Within MACE-MPA-0+D3(BJ) (machine-learned potential), monoclinic ordered InSe0.5S0.5 (space group No. 8) (+1% uniaxial strain along [010]) is found to have a volume of 25.0 Å³ per atom.

trigonal HfZr2TaN4 (space group No. 156) was studied in r2SCAN+SOC, where its density of states within about 0.2 eV of the Fermi level equals 0.342 states/eV per atom.

Within r2SCAN+rVV10, tetragonal ordered AlP0.8As0.2 (space group No. 119) is found to have a theoretical smallest direct gap of 1.923 eV.

HfSn3S7Se (space group P3m1) was studied in r2SCAN+rVV10 (remark: without LO-TO splitting), where its highest zone-center phonon frequency equals 359 cm⁻¹.

Within HSE, chalcopyrite MgSnAs2 is found to have a density of 4.393 g/cm³, a mean distance to the nearest neighbour of 2.617 Å, a lattice constant a of 6.096 Å, a lattice constant c of 11.91 Å and a mean distance from Mg to its 4 nearest neighbours of 2.625 Å.

rhombohedral CrAlCl6 (space group No. 148) was studied in PBEsol+U, where its net magnetic moment equals 0.38 μB per atom.

cubic In6LuScO2 (space group No. 225) was studied in GGA-PBEsol, where its formation energy equals -0.35 eV per atom.

Within GGA-PBEsol, hexagonal ordered K2NaP0.5As0.5 (space group No. 187) (on the lattice of K4Na2PSb) is found to have a lowest optical phonon at the zone centre (negative if imaginary) of 59.08 cm⁻¹.